DFT results

Crystal; System; Theory; Remark; Result
gaseous SbH2(OiPr); name: dihydrido(isopropoxo)antimony; PBE0-D3(BJ)//ωB97X-D3(BJ); not checked against measurements; "VIE 9.43 eV; EA (adiabatic) 0.19 eV; anion vertical detachment energy 1.59 eV"
tungsten at the coincidence-lattice interface of molybdenum (110) with the tantalum-terminated (0001) face of WC-type TaN; A = 1.05 nm² per solute, coincidence lattice of 15:14 surface meshes, azimuthal rotation 0.4°, TaN strained by 1.4% and -0.7%; r2SCAN; "not checked against measurements; an idealized interface, with no sites tried inside the TaN"; segregation energy at the most stable site, relative to a substitutional site in bulk Mo (negative = favorable segregation) -0.01 eV
pristine (100) surface of TiN; "MoO2Br2 adsorbed on a full inhibitor layer of butanethiol (bound by BuSH → C4H9S* + ½ H2; 5.6 per nm²), less one molecule per cell,, 1.78 nm² of surface per supercell"; r2SCAN+rVV10; "not checked against measurements; it binds more strongly between the inhibitors; its electronic state is in doubt; the reference layer relaxed to a lower form"; adsorption energy for molecular (undissociated) adsorption, negative if favourable -0.48 eV
gas-phase Ge-atom loss from the Ge(OH)⁺ cation to form OH⁺; -; ωB97M-V//ωB97X-D3(BJ); "not checked against measurements; an atom's spin-orbit lowering may be too small"; ΔE_diss(0 K) 10.41 eV